Computed values

tetragonal barium metatitanate, Nb replacing Ba, in the growth that favours it most, with chemical potentials relative to the elements of -0.14 eV for Nb and -2.29 eV for Ba; r2SCAN with HSE06 band edges + a polaron self-interaction correction (remark: the perfect host is probably unstable at 0 K; not checked against measurements); energy of formation for net charge +2 with the electron chemical potential at the VBM -4.15 eV
HfF4(100), reaction Hf(OiPr)2* + 2 F* → Hf vacancy + HfF2(OiPr)2(g) at a top Hf atom (originally bonded to 6 F), 1.52 nm² cell; r2SCAN+rVV10 (remark: not checked against measurements; a state may be metastable); E_des(etch product) 4.46 eV
gaseous Ru(HCOO)F4; ωB97X-D3(BJ); μ_tot 4.01 D
gas-phase abstraction Ir(EtCp)(CO)2 + H → Ir(cyclo[C(CHCH3)CHCHCHCH])(CO)2 + H2; transition-state theory with Eckart tunneling on PW6B95-D3(BJ)//ωB97X-D3(BJ) (remark: not checked against measurements); log10(k∞/cm³ molecule⁻¹ s⁻¹) at 100 °C -13.0; log10(k∞/cm³ molecule⁻¹ s⁻¹) at 200 °C -12.6; log10(k∞/cm³ molecule⁻¹ s⁻¹) at 300 °C -12.3; log10(k∞/cm³ molecule⁻¹ s⁻¹) at 400 °C -12.0
reaction Mo((CH3)3CNH)((CH3)3CN)N* + H* → Mo((CH3)3CN)N* + (CH3)3CNH2* on Mo/N-terminated β-Mo2N(001); harmonic transition-state theory on optB88-vdW//rev-vdW-DF2 (remark: the same calculation in rev-vdW-DF2 missed its lab check on barriers; the barrier may be far too high, as the path may not begin at the reactant's lowest pose; only an estimate, as no saddle converged); log10 of the forward reaction rate per site in s⁻¹ at unit coverages and 200 °C -5.6; log10 of the forward reaction rate per site in s⁻¹ at unit coverages and 300 °C -2.1; log10 of the forward reaction rate per site in s⁻¹ at unit coverages and 400 °C 0.4
the gas-phase ion-pair formation e⁻ + InMe2(OAc) → InMe(OAc)⁺ + CH3⁻ + e⁻; CCSD(T)//ωB97X-D3(BJ) (remark: not checked against measurements); thermodynamic threshold energy at 0 K 9.25 eV
Li diffusion in bulk Rh; RPBE (remark: the same calculation in r2SCAN missed its lab check); substitutional lithium energy relative to the most stable lithium state there 0.00 eV; E(Li_Rh + V_Rh pair) − E(most stable Li state there) 1.68 eV; Li interstitial(cy) energy relative to the Li ground-state configuration there 3.03 eV
an extra Rh atom in amorphous Ta2O5, mean over cells' lowest sites; HSE06 on r2SCAN geometries (remark: not checked against measurements; a learned potential made the glass); E(3+/2+) - E_VBM 2.42 eV; E(2+/+) - E_VBM 2.85 eV; E(+/-) - E_VBM 3.60 eV
amorphous multicomponent oxide with In, Ga and Zn cations in a mole ratio of 10:1:1, O atom (bonded to 3 In and 1 Ga; to 2 In and 1 Ga without the defect; 3.26 Å from the defect) at interstitial H (charge -1; as a hydroxyl; nearest metals In at 2.7 Å, In at 2.8 Å, In at 2.8 Å, In at 3.0 Å and In at 3.0 Å); HSE06 on r2SCAN geometries (remark: such values missed their lab check; a learned potential made the glass; metals trap two of the electrons, and in HSE06 such forms are almost never as stable as charge +1; includes a lasting rearrangement of the glass); C_Q (e²qQ/h) of ¹⁷O 2.95 MHz
gaseous BMe2Cl, name: chlorodimethylborane; G0W0@ωB97X-D3(BJ)//ωB97X-D3(BJ); ionization energy of occupied level 1, counted from the highest, degenerate levels grouped 11.0 eV; ionization energy of occupied level 2, counted from the highest, degenerate levels grouped 12.1 eV; ionization energy of occupied level 3, counted from the highest, degenerate levels grouped 12.7 eV; ionization energy of occupied level 4, counted from the highest, degenerate levels grouped 12.8 eV; ionization energy of occupied level 5, counted from the highest, degenerate levels grouped 14.1 eV; ionization energy of occupied level 6, counted from the highest, degenerate levels grouped 14.6 eV
reaction SiHCl3* → SiHCl2* + Cl* on Ni-terminated δ-Ni2Si(100) (axes b < a < c) precovered with 5.7 Cl per nm², 1.05 nm² cell; RPBE//rev-vdW-DF2 (remark: not checked against measurements; the layer rearranges into a higher form than its reference, and a lower one may exist); ΔrE for separately adsorbed species -0.19 eV
amorphous In-Ga-O with In:Ga = 1:1, Ga atom (bonded to 4 O; 2.91 Å from the defect) at an O vacancy with one H 2.1 Å away (charge -1; as H on metal; the missing O was bonded to 2 In and 1 Ga; the metals nearest to the vacant site are Ga at 1.6 Å, In at 2.0 Å, In at 2.2 Å, In at 3.7 Å and Ga at 3.7 Å); LAK on r2SCAN geometries (remark: such values missed their lab check; a learned potential made the glass; it may ionize in a larger cell; metals trap two of the electrons, and in HSE06 such forms are almost never as stable as charge +1); C_Q (e²qQ/h) of ⁷¹Ga 19.1 MHz
a parallel bilayer of SnS2 on ZrS2 sliding from AbC AbC to AbC BcA stacking, sites lettered from the bottom, anions in capitals, strained to a common lattice; optB86b-vdW (remark: not checked against measurements); interlayer shear strength τs out of AbC AbC stacking 428 MPa
bare, unpassivated (101) surface of the anatase polymorph of TiO2, surface Ti atom (bonded to 5 O, and to Cl of the adsorbate; 0.8 Å below the adsorbate-free surface's top heavy atom; one of 2 alike) beside reacted SiCl4 (split into Cl3Si (on O and Ti) and Cl (on Ti)), coverage 0.86 per nm²; PBEsol ΔSCF on r2SCAN+rVV10 geometries (remark: its lab check passed, but had no case like this; other products may be lower; less sure for a transition metal in a compound); Ti 2p3/2 binding energy shift relative to the substrate peak -0.17 eV
elemental silicon (Si), pair made of Bi at a substitutional site and Pt at a substitutional site, charge 0, spin 1/2, about Cs symmetry, nucleus: Bi with 3 Si at 2.62 to 2.63 Å and 1 Pt at 2.65 Å, part of the defect, 2.65 Å from the atom with the most spin; hybrid DFT (HSE06) (remark: the ground state is unsure; the isotropic part lacks core polarization); bismuth-209 hyperfine principal value, smallest by magnitude 3413 MHz; bismuth-209 hyperfine principal value, middle by magnitude 3428 MHz; ²⁰⁹Bi hyperfine coupling, principal component largest in absolute value 3879 MHz
Ti/Hf(0001) (single adatom, B step, triangular microfacet); r2SCAN+rVV10 (remark: this method missed its lab check on barriers; functionals disagree on its spin; the slab's magnetism may be an artefact); migration barrier along the step bottom, by hopping 0.089 eV; downhill hopping barrier across the step, from the upper edge 1.221 eV; activation energy for step descent via the exchange mechanism, starting at the upper edge 0.498 eV
aluminium nitride (AlN), pair made of Si replacing Al and a N vacancy, net spin 0 μB at charge -2 and 1 μB at charge -3; r2SCAN + one-dimensional multiphonon theory with HSE06 coupling (remark: one charge is never the lowest (negative U); one vibration describes it poorly; such values missed their lab check badly, and real capture can be far faster); electron capture cross-section σn at 300 K via direct multiphonon emission, defect charge q = -2 before capture 4.8e-22 cm²
Ru(0001) surface with a (2×2) overlayer of O in hcp hollows at 0.25 ML coverage, band of the Zn-C stretch of CH2 bonded to C and Zn (one mode per cell) at the reacting site after the step ZnEt2 → ZnEt* + Et*, 1.0 nm² cell; r2SCAN+rVV10 (remark: not checked against measurements; the product may have lower forms); IIR per cell (E ⊥ surface) 6.0 km/mol
one N atom adsorbed on bare NiSi(010) (Pnma, b < a and b < c); transition-state theory on RPBE with r2SCAN+rVV10's prefactor (remark: the same calculation in r2SCAN+rVV10 missed its lab check on barriers; probably depends on the cell's size; the thin slab distorts; the surface is metastable, as it has a lower form); adatom hop rate per path along the second-easiest diffusion direction at 25 °C 1.4e-17 s⁻¹; adatom hop rate per path along the second-easiest diffusion direction at 100 °C 1.5e-11 s⁻¹; adatom hop rate per path along the second-easiest diffusion direction at 250 °C 0.00011 s⁻¹; adatom hop rate per path along the second-easiest diffusion direction at 400 °C 0.72 s⁻¹
gas-phase insertion SiH(N(CH3)2)3 + GeH2 → CH3N(CH3)Si(GeH3)(N(CH3)2)N(CH3)CH3; transition-state theory with Eckart tunneling on PBE0-D3(BJ)//ωB97X-D3(BJ) (remark: the same calculation in ωB97M-V missed its lab check on rates; overstated, as the saddle lies below the reactants; may be far slower at low pressure); log10(k∞/cm³ molecule⁻¹ s⁻¹) at 100 °C -9.5; log10(k∞/cm³ molecule⁻¹ s⁻¹) at 200 °C -9.6; log10(k∞/cm³ molecule⁻¹ s⁻¹) at 300 °C -10.0; log10(k∞/cm³ molecule⁻¹ s⁻¹) at 400 °C -10.6
the aqueous cleavage of the Ge-Si bond of Ge(OH)3-SiH3 (a cluster model of SiGe) by water (helped by H3PO4), 3 further explicit waters, etchant at 1 mol/L, direct path with no adduct; LC-ωPBE-D3(BJ)/SMD//B3LYP-D4 (remark: this method missed its lab check); free energy of the pre-reaction complex with respect to the isolated reactants at 25 °C 16.7 kJ/mol; transition-state free energy at 25 °C for germanium–oxygen bond formation, germanium–silicon bond cleavage and 3 hydrogen transfers, referenced to infinitely separated reactants 189.8 kJ/mol; ΔG of the product complex vs. separated reactants (25 °C) -4.0 kJ/mol
bare molybdenum (110) substrate, band of the bend of CH bonded to two C and three Mo (mixed with the bend of CH bonded to two C, Mo and Pt; the 2nd highest in wavenumber of 4 such; one mode per cell) at the reacting site after the step Pt(MeCp)Me3 → Pt(MeCp)Me2* + Me*, 1.1 nm² cell; r2SCAN+rVV10 (remark: not checked against measurements; other bonds also changed, which the equation doesn't show; the product may have lower forms); IIR per cell (E ⊥ surface) 0.9 km/mol
amorphous Ga-Zn-O with Ga:Zn = 1:5, Zn atom (bonded to 4 O; 3.98 Å from the defect) at an O vacancy holding two H (charge 0; as two H on metals; the missing O was bonded to 1 Ga and 3 Zn; nearest metals Zn at 1.6 Å, Ga at 2.0 Å, Zn at 2.2 Å, Zn at 2.3 Å and Ga at 3.3 Å); DFT (r2SCAN) (remark: such values missed their lab check; a learned potential made the glass); QCC C_Q for Zn-67 26.9 MHz; electric field gradient asymmetry parameter 0.70
α-cristobalite SiO2(101) surface with 4.9 single silanol groups per nm², band of the rock of CH3 bonded to Hf (the lower in wavenumber of 2 such; one mode per cell) at the reacting site after the step O-H* + HfCp2Me2 → O-Hf(C5H5)2Me* + CH4, 1.6 nm² cell; rev-vdW-DF2 (remark: such values missed their lab check in r2SCAN+rVV10; the product may have lower forms; less sure, as it couples to atoms that were held); band position (harmonic approximation) 577 cm^-1